Calculated properties

We ran r2SCAN meta-GGA on monoclinic Pd2SrSb2 (P21/m) and found that its L* is 76, its colour parameter a* is 3, its colour coordinate b* is 34 and its CIELAB chroma C* is 34. When monoclinic La3Ba2Se6 (C2/m) is calculated with r2SCAN+rVV10, the L* is 46, the colour parameter a* is 0.00, the colour coordinate b* is -11 and the CIELAB chroma C* is 11. We ran r2SCAN meta-GGA on tetragonal Ga4Pt3La (P4/mmm) and found that its L* is 78, its colour parameter a* is 10, its colour coordinate b* is 14 and its CIELAB chroma C* is 17. When monoclinic Zn4Au2Sr3 (C2/m) is calculated with r2SCAN meta-GGA, the L* is 83, the colour parameter a* is -1, the colour coordinate b* is 1 and the CIELAB chroma C* is 1. When YPd5P (P4/mmm) is calculated with r2SCAN meta-GGA, the L* is 81, the colour parameter a* is -4, the colour coordinate b* is 7 and the CIELAB chroma C* is 7. When FeCuAl2 (P4/mmm) is calculated with r2SCAN meta-GGA, the L* is 74, the colour parameter a* is 5, the colour coordinate b* is 6 and the CIELAB chroma C* is 8. When Chevrel phase Mo6TbSe8 is calculated with r2SCAN meta-GGA, the L* is 72, the colour parameter a* is 0.00, the colour coordinate b* is 1 and the CIELAB chroma C* is 1. When trigonal Cu2YCeSi2 (P-3m1) is calculated with r2SCAN meta-GGA, the L* is 74, the colour parameter a* is 2, the colour coordinate b* is 15 and the CIELAB chroma C* is 15. We ran r2SCAN meta-GGA on RhIr3 (I4/mmm) and found that its L* is 90, its colour parameter a* is 0.00, its colour coordinate b* is -1 and its CIELAB chroma C* is 1. We ran r2SCAN+rVV10 on monoclinic SnTiS4 (P2/m) and found that its L* is 65, its colour parameter a* is -2, its colour coordinate b* is 11 and its CIELAB chroma C* is 11. When tetragonal AuMo4Ta5 (P4/mmm) is calculated with r2SCAN meta-GGA, the L* is 79, the colour parameter a* is 2, the colour coordinate b* is 5 and the CIELAB chroma C* is 5. When monoclinic ordered In1.5Ga3.5Sn (P2/m) is calculated with r2SCAN meta-GGA, the L* is 93, the colour parameter a* is 0.00, the colour coordinate b* is 0.00 and the CIELAB chroma C* is 0.00. We ran r2SCAN meta-GGA on tetragonal Al5CuPd4 (P4/mmm) and found that its L* is 72, its colour parameter a* is 17, its colour coordinate b* is 1 and its CIELAB chroma C* is 17. When Sc2Ru3Al (Cmmm) is calculated with r2SCAN meta-GGA, the L* is 67, the colour parameter a* is 7, the colour coordinate b* is -5 and the CIELAB chroma C* is 9. We ran r2SCAN meta-GGA on ZrTiTe (Pnma) and found that its L* is 78, its colour parameter a* is 0.00, its colour coordinate b* is 1 and its CIELAB chroma C* is 1. We ran r2SCAN meta-GGA on tetragonal BiAgPd5 (P4/mmm) and found that its L* is 82, its colour parameter a* is 1, its colour coordinate b* is 3 and its CIELAB chroma C* is 3. When cubic AlCrMn2 (Fm-3m) is calculated with r2SCAN meta-GGA, the L* is 68, the colour parameter a* is 4, the colour coordinate b* is -12 and the CIELAB chroma C* is 12. When orthorhombic Cu2YSb2 (Cmcm) is calculated with r2SCAN meta-GGA, the L* is 77, the colour parameter a* is -3, the colour coordinate b* is 4 and the CIELAB chroma C* is 5. We ran r2SCAN meta-GGA on Ti4SiB (P4/mcc) and found that its L* is 76, its colour parameter a* is -2, its colour coordinate b* is 1 and its CIELAB chroma C* is 2. When Ba3Pd7Pt2 (R-3m) is calculated with r2SCAN meta-GGA, the L* is 78, the colour parameter a* is -2, the colour coordinate b* is 3 and the CIELAB chroma C* is 4. When orthorhombic Ga2Au3Ba (Cmcm) is calculated with r2SCAN meta-GGA, the L* is 79, the colour parameter a* is 0.00, the colour coordinate b* is 4 and the CIELAB chroma C* is 4. When LaRh3Zn2 (P6/mmm) is calculated with r2SCAN meta-GGA, the L* is 81, the colour parameter a* is -1, the colour coordinate b* is 10 and the CIELAB chroma C* is 10. We ran r2SCAN meta-GGA on AgAu3ZnGa (P21/m) and found that its L* is 90, its colour parameter a* is -1, its colour coordinate b* is 4 and its CIELAB chroma C* is 4. We ran r2SCAN meta-GGA on tetragonal GaIr5W4 (P4/mmm) and found that its L* is 80, its colour parameter a* is 1, its colour coordinate b* is 0.00 and its CIELAB chroma C* is 1. When cubic Pd7As (Fm-3m) is calculated with r2SCAN meta-GGA, the L* is 85, the colour parameter a* is -2, the colour coordinate b* is 3 and the CIELAB chroma C* is 4. We ran r2SCAN meta-GGA on tetragonal Y5P4O (I4) and found that its L* is 63, its colour parameter a* is -1, its colour coordinate b* is 1 and its CIELAB chroma C* is 2. We ran r2SCAN meta-GGA on orthorhombic Cu4YSi2 (Cmmm) and found that its L* is 74, its colour parameter a* is 4, its colour coordinate b* is 2 and its CIELAB chroma C* is 5. When LaPdAuGa2 (P4/nmm) is calculated with r2SCAN meta-GGA, the L* is 81, the colour parameter a* is -1, the colour coordinate b* is 13 and the CIELAB chroma C* is 13. We ran r2SCAN meta-GGA on Ta3B2As (P63/mmc) and found that its L* is 76, its colour parameter a* is 2, its colour coordinate b* is 1 and its CIELAB chroma C* is 2. We ran r2SCAN meta-GGA on LaIrSiH (P4/nmm) and found that its L* is 72, its colour parameter a* is -4, its colour coordinate b* is 2 and its CIELAB chroma C* is 5. When Cu2PdGe (Fmmm) is calculated with r2SCAN meta-GGA, the L* is 81, the colour parameter a* is 2, the colour coordinate b* is 11 and the CIELAB chroma C* is 11. When monoclinic Zn11RuZr (C2/m) is calculated with r2SCAN meta-GGA, the L* is 79, the colour parameter a* is 1, the colour coordinate b* is 2 and the CIELAB chroma C* is 3.